1. cubic perovskite BaZrO3, (001) in-plane biaxial strain of -2.25%, no out-of-plane cell relaxation: DFT-PBE lowest ω_opt(Γ) (< 0 if imaginary) 100.1 cm⁻¹, average electronic part of the relative permittivity 4.870 [experimental value: unstrained BaZrO3 (Pm-3m): electronic permittivity = 4]
2. BN, two-dimensional structure, +2% equibiaxial in-plane strain: DFT-PBE electron affinity 1.4 eV
3. MgSnN2 (P-6m2): DFT-PBEsol mass density 5.513 g/cm^3, mean nearest-neighbor separation 2.134 angstrom, a-axis lattice constant 3.696 angstrom, c lattice constant 4.354 angstrom, average nearest-neighbor distance at the 5-coordinate Sn site 2.151 angstrom
4. LaGe2TaO6 (C2/m): DFT-PBEsol (remark: doubtful) directionally averaged hole effective mass (harmonic mean) 1.196 m0
5. PdNi2 (Immm), ferromagnetic order: DFT-r2SCAN density of states N(E) averaged over approximately EF ± 0.4 eV 1.195 states/eV per atom, spin polarisation of the electronic states near the Fermi level -76.39 %, largest local spin magnetic moment μ_spin 0.865 μB
6. BaSnTe2 (R-3m): GLLB-SC electron effective mass m* 0.24 m0
7. YGaN2 (P-4m2): PET-MAD-S 1.6 (machine-learned potential) lowest ω_opt(Γ) (< 0 if imaginary) 178.0 cm⁻¹
8. Y2HfZrO7 (Cm): DFT-PBE (remark: doubtful) directionally averaged hole effective mass (harmonic mean) 2.424 m0
9. Ge2Al2Te5 (P-3m1): rVV10 V/N 28 Å^3/atom
10. ordered Sn0.25Si0.75 (R3m), uniaxial strain ε = +1% along [11-20]: GFN1-xTB (tight binding) E_strain 0.647 meV/atom, longitudinal stress in uniaxial tension (+) or compression (−) 0.867 GPa
11. ScTiBiAlO6 (R3), biaxially strained by +1.6% in the (0001) plane: DFT-PBEsol a-axis lattice constant 5.478 angstrom, c lattice constant 13.31 angstrom, mass density 6.117 g/cm^3, mean nearest-neighbor separation 1.996 angstrom, shortest bond length from Bi to its first coordination sphere 2.290 angstrom, longest Bi bond length in the first coordination shell 2.290 angstrom
12. La2ScAlO6 (P4/mbm): LAK (remark: doubtful: it includes the strain energy of another functional's geometry) E_f -3.7 eV per atom
13. TaMo3S5Se3 (P3m1), biaxially strained by +3% in the (0001) plane: rev-vdW-DF2 (remark: doubtful) largest local spin magnetic moment μ_spin 0.196 μB
14. BaSrTi2O6 (P4mm), biaxially strained by -1% in the (110) plane: rigid-ion Morse (force field) (remark: doubtful) V/N 12 Å^3/atom
15. ordered In0.25Al0.75As (R3m), biaxially strained by +1.6% in the (0001) plane: optB88-vdW electron effective mass m* 0.06 m0
16. VReSe2S2, two-dimensional structure, -0.5% in-plane uniaxial strain perpendicular to the shortest lattice vector: PET-OMAD-S+D3(BJ) (machine-learned potential) E_strain 0.167 meV/atom, uniaxial membrane stress (negative in compression) -0.440 N/m
17. GeSb2Te4, two-dimensional structure, +3% equibiaxial in-plane strain: DFT-PBE (remark: doubtful: the gap is so narrow that the bands may be crossed or inverted) calculated band gap Eg 0.1 eV
18. PbGeO4 (Cmmm): SevenNet-l3i5+D3(BJ) (machine-learned potential) modulus of rigidity (Hill average) 67.62 GPa, isotropic Young's modulus in the Voigt–Reuss–Hill (VRH) scheme 177.1 GPa, Poisson's ratio (Voigt–Reuss–Hill average) 0.309, vL (polycrystal) 5.548 km s⁻¹, transverse acoustic velocity vT in polycrystalline form 2.914 km s⁻¹, θD^el 424.4 K
19. Mo4SSe7 (P3m1), -2% biaxial strain in the (0001) plane: rev-vdW-DF2 V/N 20 Å^3/atom
20. Ag2V2O3Se3 (R3), 4 GPa: SevenNet-0 (machine-learned potential) V/N 16 Å^3/atom
21. In2NSb (P-4m2): DFT-PBE lowest ω_opt(Γ) (< 0 if imaginary) 56.44 cm⁻¹
22. Mn3FeSi4 (R3), uniaxially strained by +2% along [0001], zero transverse strain: DFT-PBE (remark: doubtful) E_strain 5.279 meV/atom
23. Zn2ScAl3O8 (R-3m): MACE-MPA-0 (machine-learned potential) (remark: without LO-TO splitting) top zone-centre optical mode 683 cm⁻¹
24. KBa4Sb3O (I4/mcm): DFT-PBEsol V/N 36 Å^3/atom
25. MnP2GeS6, two-dimensional structure, lattice parameters set to MnP2GeSe6 values: DFT-PBEsol electron affinity 4.7 eV
26. ordered In0.75Ga0.25P (Cmmm): DFT-PBEsol lowest ω_opt(Γ) (< 0 if imaginary) 47.43 cm⁻¹
27. Hf2NbTiO8 (P-4m2): MACE-MPA-0 (machine-learned potential) V/N 11 Å^3/atom
28. In2PN (P3m1), at 2 GPa: PET-OMAD-S+D3(BJ) (machine-learned potential) V/N 19 Å^3/atom
29. V2SSeTe2 (P3m1): rev-vdW-DF2 magnetic moment per atom 0.3 Bohr magnetons per atom
30. R8 Si (R-3): DFT-HSE06 (remark: doubtful: the gap is so narrow that the bands may be crossed or inverted) calculated band gap Eg 0.1 eV [experimental value: Si (α): band gap = 1.1 eV]
31. LuAl2N3 (Immm): MACE-MPA-0 (machine-learned potential) V/N 10 Å^3/atom
32. In2Ga2AlSb5 (Imm2), biaxially strained by +1.5% in the (001) plane: PBE+D3(BJ) avg. in-plane stress (+ = tension) 0.959 GPa